[TASK on r²SCAN geometries] Si (Fd-3m) with Te on 1.85% of the Si sites (9.2×10²⁰ cm⁻³), periodic array of neutral dopants, at the undoped r2SCAN lattice, no spin-orbit coupling (remark: the same calculation in HSE06 missed its lab check; the mass is rough, as the band is strongly mixed): m*e,opt = 0.414 mₑ, ħω_p = 2.47 eV
[TASK on r²SCAN geometries] cubic SiC (3C, F-43m) with 3.12% of the carbon atoms replaced by antimony (1.5×10²¹ cm⁻³), periodic charge-neutral doping, pristine r2SCAN lattice constants, SOC not included (remark: the same calculation in HSE06 missed its lab check): m*e,opt = 0.343 mₑ, ħω_p = 2.46 eV
[r2SCAN meta-GGA] GaAs (F-43m) with 6.25% of the Ga atoms replaced by Ge (1.4×10²¹ cm⁻³), periodic charge-neutral doping, pristine r2SCAN lattice constants, SOC not included (remark: the same calculation in HSE06 missed its lab check; the band is ill-defined at some k-points; the mass is rough, as the band is strongly mixed; the sampled k-points may miss some valleys): m*e,opt = 0.240 mₑ, ħω_p = 2.81 eV
[TASK on r²SCAN geometries] cubic SiC (3C, F-43m) with 6.25% of the carbon atoms replaced by nitrogen (3.0×10²¹ cm⁻³), periodic charge-neutral doping, pristine r2SCAN lattice constants, SOC not included (remark: the same calculation in HSE06 missed its lab check): m*e,opt = 0.381 mₑ, ħω_p = 3.31 eV
[HSE06 on r²SCAN geometries] β-Ga2O3 (C2/m) with Sn on 8.33% of the Ga sites (3.2×10²¹ cm⁻³), periodic array of neutral dopants, site beside 6 O, at the undoped r2SCAN lattice, site symmetry m, no spin-orbit coupling (remark: this method missed its lab check): m*e,opt = 0.554 mₑ, ħω_p = 2.81 eV
[r2SCAN meta-GGA] SiGe (F-43m) with P on 3.7% of the Si sites (8.7×10²⁰ cm⁻³), ordered alloy, periodic array of neutral dopants, at the undoped r2SCAN lattice, no spin-orbit coupling (remark: the same calculation in HSE06 missed its lab check): m*e,opt = 0.393 mₑ, ħω_p = 1.75 eV
[r2SCAN meta-GGA] cubic SiC (3C, F-43m) with 6.25% of the carbon atoms replaced by tellurium (3.0×10²¹ cm⁻³), periodic charge-neutral doping, pristine r2SCAN lattice constants, SOC not included (remark: the same calculation in HSE06 missed its lab check; the mass is rough, as the band is strongly mixed): m*e,opt = 0.460 mₑ, ħω_p = 4.26 eV
[r2SCAN meta-GGA] cubic SiC (3C, F-43m) with 3.12% of the carbon atoms replaced by arsenic (1.5×10²¹ cm⁻³), periodic charge-neutral doping, pristine r2SCAN lattice constants, SOC not included (remark: the same calculation in HSE06 missed its lab check): m*e,opt = 0.369 mₑ, ħω_p = 2.38 eV